[DFT-r2SCAN] Ti₉NbZn₂ intermetallic (P4/mmm), Mg_Ti (site 2 of 4), substitution level 1/18: DOS within ~0.4 eV of EF = 1.200 states/eV per atom
[DFT-r2SCAN] KNaMg₂P₂ (potassium sodium magnesium phosphide) (P4mm), neutral K_Na, 24-site supercell, all Δμ = 0 relative to the elemental phases: energy of formation = -0.2 eV